Computed values

Task: estimate the r2SCAN result for La2PdCu (P21/m).
Answer: reflectance dip wavelength 450 nm and reflectance at the dip 38 %

Q: What does r2SCAN give for AgAsTeO6 (P-31c, no. 163)?
A: The hydrostatic pressure coefficient of the energy gap is -63.6 meV/GPa, the theoretical hydrostatic deformation potential of the gap (dE_g/dlnV) is 4.44 eV, the theoretical direct-gap volume deformation potential a_V is 4.44 eV and the bulk modulus is 69.8 GPa.